Formula; Symmetry; System; Theory; Volume [Å³ per atom]
GeSi3C3Sn; P3m1; ε_[11-20] = -0.8%, uniaxial; GGA-PBE; 14.2
Pb2GeSn; P3m1; -; PET-MAD-S 1.6 (machine-learned potential); 35.3
ZnCd3Te4; P-43m; ε_[110] = -3.6%, uniaxial; LDA; 31.1
NbPtNi; Imm2; -; MACE-MPA-0 (machine-learned potential); 14.8